SnGeIn₄Se₈ [R3m], neutral In-on-Se antisite defect (In_{Se}) (next to 1 Ge and 3 In), 28-atom simulation cell, with respect to the elemental phases / DFT (PBEsol) / formation energy 1.17 eV
GaMgSrGe₂ [I4̄m2], neutral Mg-on-Ga antisite defect (Mg_{Ga}), 25-atom simulation cell, with respect to the elemental phases / PET-OMat-S (machine-learned potential) / formation energy -0.24 eV
Al₃RhSc₂YSi₂ [Amm2], neutral Si vacancy (V_{Si}), 36-atom simulation cell, with respect to the elemental phases / DFT (PBEsol) / formation energy 2.62 eV
SnGe2Te3 [P3m1], neutral O interstitial, 24-atom cell, from the pure elements / r²SCAN+rVV10 / formation energy -0.73 eV
Sn₃Ag₂La₂ [P2₁/m], neutral La vacancy (V_{La}) (12-fold site), 28-atom simulation cell, with respect to the elemental phases / SG4 (remark: doubtful: it includes the strain energy of another functional's geometry) / formation energy 3.78 eV
ordered Sn₀.₅Ge₀.₅Te [Cm], neutral Sn-on-Ge antisite defect (Sn_{Ge}) (site 3 of 4), 48-atom simulation cell, with respect to the elemental phases / MACE-MPA-0 (machine-learned potential) / formation energy -0.40 eV
ScY₃O₆ [Cmc2₁], neutral Sc vacancy (V_{Sc}), 40-atom simulation cell, with respect to the elemental phases / r²SCAN+D3(BJ) (remark: doubtful: it includes the strain energy of another functional's geometry) / formation energy 12.81 eV
Pd₉TiMg₂ [P4/mmm], neutral Pd-on-Mg antisite defect (Pd_{Mg}), 48-atom simulation cell, with respect to the elemental phases / DFT (PBEsol) / formation energy 1.70 eV